First-principles data

CaSiO3 (Cmcm) by GGA-PBEsol => direction-averaged hole mass mh (harmonic mean) 1.096 m_0, Voigt–Reuss–Hill shear modulus 142.5 GPa, modulus of elasticity (Hill average) 346.0 GPa, Poisson's ratio νH in the Hill approximation 0.214, longitudinal acoustic velocity (polycrystalline average) 9.727 km s⁻¹, shear sound speed (polycrystalline) 5.868 km s⁻¹; vs experiment: CaSiO3 (wollastonite, P-1): longitudinal speed of sound = 7.48 km/s, transverse speed of sound = 4.26 km/s
calcium scandium oxide (Cmcm) by r2SCAN meta-GGA (remark: doubtful) => direction-averaged hole mass mh (harmonic mean) 1.319 m_0
ordered Al0.25Ga0.75PS3Se (P1) by r2SCAN meta-GGA => direction-averaged hole mass mh (harmonic mean) 0.855 m_0, ΔH_mix relative to AlPS3Se (P1) and GaPS3Se (P1) 0.006 meV per atom
SrYAgSTe2 (Cmcm) by GGA-PBEsol => direction-averaged hole mass mh (harmonic mean) 0.284 m_0, Voigt–Reuss–Hill shear modulus 29.18 GPa, modulus of elasticity (Hill average) 73.17 GPa, Poisson's ratio νH in the Hill approximation 0.254, longitudinal acoustic velocity (polycrystalline average) 3.856 km s⁻¹
orthorhombic lanthanum yttriate by GGA-PBEsol (remark: doubtful) => direction-averaged hole mass mh (harmonic mean) 2.037 m_0
Sr5V4O15 (P-3m1) by GGA-PBEsol => direction-averaged hole mass mh (harmonic mean) 1.645 m_0
Fr2Pd3Te4 (Fmmm) by MS0 (remark: doubtful) => direction-averaged hole mass mh (harmonic mean) 0.714 m_0
CsAuTeSe2 (C2/c) by OFR2 (remark: doubtful) => direction-averaged hole mass mh (harmonic mean) 1.613 m_0
Zn2HgSe3 (P1) by rev-vdW-DF2 => direction-averaged hole mass mh (harmonic mean) 0.521 m_0
CdInSbSe (R3m) by LAK => direction-averaged hole mass mh (harmonic mean) 0.106 m_0
KLiZnTe2 (C2/m) by TASK => direction-averaged hole mass mh (harmonic mean) 0.569 m_0
Cd2BiSbAs2O10 (P1) by LAK => direction-averaged hole mass mh (harmonic mean) 1.572 m_0
Hf2TiO6 (P42/mnm) by DFT-LDA => direction-averaged hole mass mh (harmonic mean) 2.086 m_0
Pb2CdSSe2 (C2) by GGA-PBEsol (remark: doubtful: it relaxed to a cell whose proportions differ from the given one's by over 8%) => direction-averaged hole mass mh (harmonic mean) 0.239 m_0
CdSnSCl2 (Cmcm), two-dimensional crystal, 2 layers thick by DFT-LDA => direction-averaged hole mass mh (harmonic mean) 2.051 m_0
TlSe-type KInS2 (I4/mcm) by r2SCAN meta-GGA => direction-averaged hole mass mh (harmonic mean) 1.029 m_0
LiSr4Bi3O12 (Im-3m) by GGA-PBEsol (remark: doubtful) => direction-averaged hole mass mh (harmonic mean) 1.134 m_0
FrTlCl3 (Fm-3m) by r2SCAN meta-GGA => direction-averaged hole mass mh (harmonic mean) 0.620 m_0
CaSnP2O8 (C2/m) by AK13 (remark: doubtful) => direction-averaged hole mass mh (harmonic mean) 2.429 m_0
ordered K0.5Na0.5TaO3 (P4/mmm) by rMGGAC (remark: doubtful) => direction-averaged hole mass mh (harmonic mean) 1.536 m_0
Sn2PtSe2S4 (Cm) by rev-vdW-DF2 (remark: doubtful) => direction-averaged hole mass mh (harmonic mean) 0.676 m_0
ilmenite-type CuVO3 (R-3) by r2SCAN meta-GGA (remark: doubtful) => direction-averaged hole mass mh (harmonic mean) 2.832 m_0
Al6SbPAs4 (Cm) by PBEsol+D3 => direction-averaged hole mass mh (harmonic mean) 0.244 m_0
ZrSn3S7Se (Pm), sheet, 1 layer by HLE17 => direction-averaged hole mass mh (harmonic mean) 0.369 m_0